Calculated properties

Ga₃Pt₂Sr₄ in No. 12 was studied in r²SCAN, where its principal component of the electric field gradient at the platinum site equals 16.0 ×10²¹ V/m² and its (Vxx − Vyy)/Vzz at the Pt site equals 0.16.
Within r²SCAN, IrFe₃Hf₂ in No. 166 is found to have a principal component of the electric field gradient at the iridium site of -20.5 ×10²¹ V/m², a (Vxx − Vyy)/Vzz at the Ir site of 0.00, an absolute value of the nuclear quadrupole coupling constant of iridium of 404 MHz and a highest nuclear quadrupole resonance frequency of iridium of 202 MHz.
Within r²SCAN, Ga₂IrRhBa in No. 119 is found to have a principal component of the electric field gradient at the iridium site of 24.5 ×10²¹ V/m², a (Vxx − Vyy)/Vzz at the Ir site of 0.00, an absolute value of the nuclear quadrupole coupling constant of iridium of 483 MHz and a highest nuclear quadrupole resonance frequency of iridium of 241 MHz.
Within r²SCAN, YbAu3Al7 in R-3c is found to have a principal component of the electric field gradient at the gold site of -9.11 ×10²¹ V/m², a (Vxx − Vyy)/Vzz at the Au site of 0.20, an absolute value of the nuclear quadrupole coupling constant of gold of 121 MHz and a highest nuclear quadrupole resonance frequency of gold of 60.7 MHz.
Co₃TeO₈ in No. 12 was studied in r2SCAN+U+rVV10, where its principal component of the electric field gradient at the tellurium site equals 12.3 ×10²¹ V/m² and its (Vxx − Vyy)/Vzz at the Te site equals 0.40.
Within r²SCAN, Ti3Ir2Ge3 in P-62m is found to have a principal component of the electric field gradient at the iridium site of 9.68 ×10²¹ V/m² and a (Vxx − Vyy)/Vzz at the Ir site of 0.09.
Within r²SCAN, Sn₃AuNb₁₂ in No. 47 is found to have a principal component of the electric field gradient at the gold site of 5.09 ×10²¹ V/m², a (Vxx − Vyy)/Vzz at the Au site of 0.14, an absolute value of the nuclear quadrupole coupling constant of gold of 67.3 MHz and a highest nuclear quadrupole resonance frequency of gold of 33.8 MHz.
Within r2SCAN+rVV10, Rb2HgBr3Cl in Immm is found to have a principal component of the electric field gradient at the mercury site of -7.43 ×10²¹ V/m² and a (Vxx − Vyy)/Vzz at the Hg site of 0.18.
Within r²SCAN, CaIrGe2 in Cmcm is found to have a principal component of the electric field gradient at the iridium site of -10.5 ×10²¹ V/m² and a (Vxx − Vyy)/Vzz at the Ir site of 0.52.
IrBiI₆ in No. 5 was studied in r2SCAN+rVV10, where its principal component of the electric field gradient at the iridium site equals -2.38 ×10²¹ V/m² and its (Vxx − Vyy)/Vzz at the Ir site equals 0.96.
BaInIrO6 in P312 was studied in r²SCAN, where its principal component of the electric field gradient at the iridium site equals 13.8 ×10²¹ V/m², its (Vxx − Vyy)/Vzz at the Ir site equals 0.83, its absolute value of the nuclear quadrupole coupling constant of iridium equals 272 MHz and its highest nuclear quadrupole resonance frequency of iridium equals 151 MHz.
AuFr₃Po in No. 176 was studied in r2SCAN+rVV10, where its principal component of the electric field gradient at the gold site equals -49.1 ×10²¹ V/m², its (Vxx − Vyy)/Vzz at the Au site equals 0.00, its absolute value of the nuclear quadrupole coupling constant of gold equals 649 MHz and its highest nuclear quadrupole resonance frequency of gold equals 324 MHz.
C8H6Br2HgN4 in P21/c was studied in r2SCAN+rVV10, where its principal component of the electric field gradient at the mercury site equals -34.9 ×10²¹ V/m², its (Vxx − Vyy)/Vzz at the Hg site equals 0.68, its absolute value of the nuclear quadrupole coupling constant of mercury equals 327 MHz and its highest nuclear quadrupole resonance frequency of mercury equals 176 MHz.
Within r²SCAN, PtRhNiHf in No. 47 is found to have a principal component of the electric field gradient at the platinum site of 12.5 ×10²¹ V/m² and a (Vxx − Vyy)/Vzz at the Pt site of 0.72.
HgLa₆Ge₂S₁₄ in No. 143 was studied in r²SCAN, where its principal component of the electric field gradient at the mercury site equals 4.39 ×10²¹ V/m², its (Vxx − Vyy)/Vzz at the Hg site equals 0.00, its absolute value of the nuclear quadrupole coupling constant of mercury equals 41.1 MHz and its highest nuclear quadrupole resonance frequency of mercury equals 20.5 MHz.
Within r²SCAN, Pt₂Ca₃Si₄ in No. 12 is found to have a principal component of the electric field gradient at the platinum site of 12.5 ×10²¹ V/m² and a (Vxx − Vyy)/Vzz at the Pt site of 0.53.
AuPtBa₂N in No. 123 was studied in r2SCAN+rVV10, where its principal component of the electric field gradient at the gold site equals -7.48 ×10²¹ V/m² and its (Vxx − Vyy)/Vzz at the Au site equals 0.00.
Mn₂CaAsO₄ in No. 5 was studied in r2SCAN+U, where its principal component of the electric field gradient at the calcium site equals -2.40 ×10²¹ V/m², its (Vxx − Vyy)/Vzz at the Ca site equals 0.99, its absolute value of the nuclear quadrupole coupling constant of calcium equals 2.37 MHz, its highest nuclear quadrupole resonance frequency of calcium equals 0.454 MHz, its principal component of the electric field gradient at the arsenic site equals -24.5 ×10²¹ V/m² and its (Vxx − Vyy)/Vzz at the As site equals 0.56.
Ga₂IrRh in No. 123 was studied in r²SCAN, where its principal component of the electric field gradient at the iridium site equals -2.08 ×10²¹ V/m², its (Vxx − Vyy)/Vzz at the Ir site equals 0.00, its absolute value of the nuclear quadrupole coupling constant of iridium equals 41.1 MHz and its highest nuclear quadrupole resonance frequency of iridium equals 20.6 MHz.
Within r²SCAN, Pt₂PdY in No. 123 is found to have a principal component of the electric field gradient at the platinum site of -13.5 ×10²¹ V/m² and a (Vxx − Vyy)/Vzz at the Pt site of 0.14.
Within r²SCAN, LaNiIrSnP in P4/nmm is found to have a principal component of the electric field gradient at the iridium site of -16.5 ×10²¹ V/m², a (Vxx − Vyy)/Vzz at the Ir site of 0.00, an absolute value of the nuclear quadrupole coupling constant of iridium of 326 MHz and a highest nuclear quadrupole resonance frequency of iridium of 163 MHz.
Within r2SCAN+rVV10, CsK2HgCl5 in Immm is found to have a principal component of the electric field gradient at the mercury site of 3.07 ×10²¹ V/m², a (Vxx − Vyy)/Vzz at the Hg site of 0.25, an absolute value of the nuclear quadrupole coupling constant of mercury of 28.8 MHz and a highest nuclear quadrupole resonance frequency of mercury of 14.5 MHz.
Within r²SCAN, Zn₂AuAg₅ in No. 55 is found to have a principal component of the electric field gradient at the gold site of -8.13 ×10²¹ V/m², a (Vxx − Vyy)/Vzz at the Au site of 0.38, an absolute value of the nuclear quadrupole coupling constant of gold of 108 MHz and a highest nuclear quadrupole resonance frequency of gold of 55.0 MHz.
Within r²SCAN, MgIr2In2 in Immm is found to have a principal component of the electric field gradient at the iridium site of -27.6 ×10²¹ V/m² and a (Vxx − Vyy)/Vzz at the Ir site of 0.22.